DFT results

Na4SnO4 [P-1] by r²SCAN -> bulk modulus B 54 GPa